{"compound": "Nb3W2", "space_group": "C2/m", "system": "on the lattice of V3W2", "method": "PET-OMat-S (machine-learned potential)", "B0 [GPa]": 452}
{"compound": "Mg4ZrTaFe2Rh8", "space_group": "I4/mmm", "method": "PET-OMat-S (machine-learned potential)", "min. optical phonon freq. at Γ (imag. as negative) [1/cm]": 109.8}
{"compound": "Y4Fe2TiO10", "space_group": "I4/mmm", "method": "PBE+U", "magnetic moment [μB/atom]": 0.00}
{"compound": "ZrMn4In", "space_group": "F-43m, No. 216", "system": "↑↑↓↓ spin order", "method": "hybrid DFT (HSE06)", "density of states within about 0.2 eV of the Fermi energy [states/eV per atom]": 0.610, "largest on-site spin moment [Bohr magnetons]": 3.225}
{"compound": "Cd4SSe2Te", "space_group": "R3m, No. 160", "method": "DFT (PBEsol)", "V/N [A^3/atom]": 28.8}
{"compound": "Zr2GeC MAX phase", "method": "WC", "density of states within about 0.2 eV of the Fermi energy [states/eV per atom]": 0.376}
{"compound": "Cr3As", "space_group": "Pm-3n", "method": "DFT (r2SCAN)", "density of states within about 0.2 eV of the Fermi energy [states/eV per atom]": 0.757}
{"compound": "HfNAt", "space_group": "Pmmn, No. 59", "method": "r²SCAN+D3(BJ)", "V/N [A^3/atom]": 24.7}
{"compound": "β-SnSe", "space_group": "Cmcm", "method": "rev-vdW-DF2", "remark": "doubtful: the k-points may have missed a band edge, or a crossing of bands", "calculated band-gap energy [eV]": 0.33, "measured": "SnSe (phase not stated): band gap = 0.9 eV (indirect, bulk)"}
{"compound": "SnSi5N8", "space_group": "F-43m, No. 216", "method": "GFN1-xTB (tight binding)", "B0 [GPa]": 201}
{"compound": "BeZn3Se4", "space_group": "P-43m, No. 215", "system": "uniaxially strained by -3% along [001]", "method": "DFT (PBEsol)", "calculated lowest direct bandgap [eV]": 1.790}
{"compound": "Ta2Au2C", "space_group": "R-3m, No. 166", "method": "DFT (PBEsol)", "density of states within about 0.2 eV of the Fermi energy [states/eV per atom]": 0.510, "G_Hill [GPa]": 62.66, "Young's modulus (Voigt–Reuss–Hill average) [GPa]": 171.0, "single-crystal elastic constant C11 [GPa]": 267.9, "single-crystal elastic constant C12 [GPa]": 163.0, "single-crystal elastic constant C13 [GPa]": 180.6}